Simulation summary

hexagonal La2O3, zirconium replacing lanthanum paired with hafnium replacing lanthanum, charge +1, spin 1/2, about Cs symmetry, nucleus: La with 7 O at 2.38 to 2.89 Å, 3.49 Å from the atom with the most spin, mean of 2 alike; hybrid DFT (HSE06) (remark: this charge is never the stable one; the isotropic part lacks core polarization); A_iso(¹³⁹La) 20.8 MHz; anisotropic HF constant b of ¹³⁹La (defined by A∥ = a + 2b) 5.81 MHz